Simulation summary

## film of Re(0001) on CaCO₃(101̄4)
r2SCAN+rVV10 results
remark: this method failed a lab check: a work of adhesion's change between two substrates
interfacial work of separation: 0.90 J m-2
Wad (capped at 2γ_metal): 0.90 J m-2
Young contact angle θY: 136 deg

## tetragonal AlInP₂(100) [zincblende (110)] covered by perovskite YScO₃(001)
r2SCAN+rVV10 results
interfacial work of separation: 2.09 J m-2
shortest interatomic distance across the interface: 1.79 Å
interfacial dipole shift: -1.56 eV

## monoclinic LuNbO₄(010) covered by monoclinic Ni₃Sn₄(201̄)
r2SCAN+rVV10 results
remark: this method failed a lab check: work of separation
interfacial work of separation: 0.48 J m-2

## Ag(001) on TaB(111) (CrB structure)
r2SCAN+rVV10 results
interfacial work of separation: 2.66 J m-2
Wad (capped at 2γ_metal): 2.59 J m-2
Young contact angle θY: 0 deg
interfacial spacing d: 2.02 Å